## monoclinic ZrO2 in P21/c, C on O's site next to interstitial H, charge 0, spin 1/2, on the O site with 3 Zr at a mean 2.09 Å, about C1 symmetry, nucleus: Zr with 6 O at 2.04 to 2.29 Å and 1 C at 2.33 Å, 2.33 Å from the atom with the most spin
PBEsol on HSE06 geometries results
remark: this charge is never the stable one; the isotropic part is numerically unsure by about 3 MHz; the isotropic part lacks core polarization
isotropic ⁹¹Zr hyperfine coupling a: -34.2 MHz